Q: What does DFT (r2SCAN) give for SrAg6In4 (P-6)?
A: The Bader partial charge averaged over Sr sites is 1.42 e, the Bader partial charge averaged over Ag sites is -0.37 e and the Bader partial charge averaged over In sites is 0.19 e.

Q: What does DFT (r2SCAN) give for Ca2Co2Ir3B4 (Fmmm, #69)?
A: The Bader partial charge averaged over Ca sites is 1.41 e, the Bader partial charge averaged over Co sites is -0.09 e, the Bader partial charge averaged over Ir sites is -0.60 e and the Bader partial charge averaged over B sites is -0.21 e.